Calculated properties

Compound & Space group & Case & Theory & Result \\
\hline
Y2Sc3InN6 & Cm & -3.6% biaxial strain in the (001) plane & DFT-PBE & energy relative to the unstrained cell 43.17 meV/atom; mean in-plane stress, positive in tension -15.50 GPa \\
orthorhombic B1 C2 N1 & P222$_{1}$ & uniaxially strained by +2% along [001] & DFT-PBEsol & energy relative to the unstrained cell 5.869 meV/atom; uniaxial stress, positive in tension 16.54 GPa \\
tetragonal Pb3 S1 Te2 & I4/mmm & biaxially strained by +1.6% in the (001) plane & DFT-PBE & energy relative to the unstrained cell 5.378 meV/atom; mean in-plane stress, positive in tension 1.594 GPa \\
LiAlS2 & P3m1 & +1.5% biaxial strain in the (0001) plane & PET-OMat-S (machine-learned potential) & energy relative to the unstrained cell 3.067 meV/atom; mean in-plane stress, positive in tension 1.685 GPa \\
rhombohedral As2 In7 P5 & R3m & uniaxially strained by -1.2% along [0001] & GFN1-xTB (tight binding) & energy relative to the unstrained cell 0.929 meV/atom; uniaxial stress, positive in tension -0.914 GPa \\
Sc2InN3 & I4/mmm & -1.5% uniaxial strain along [001] & SevenNet-0 (machine-learned potential) & energy relative to the unstrained cell 2.196 meV/atom; uniaxial stress, positive in tension -3.983 GPa \\
orthorhombic Ga1 In2 Sb3 & Imm2 & uniaxially strained by -3% along [010] & DFT-PBEsol & energy relative to the unstrained cell 6.366 meV/atom; uniaxial stress, positive in tension -2.027 GPa \\
SiSn & Pmma & -0.75% biaxial strain in the (001) plane & PET-MAD-S 1.6 (machine-learned potential) & energy relative to the unstrained cell 0.921 meV/atom; mean in-plane stress, positive in tension -0.734 GPa \\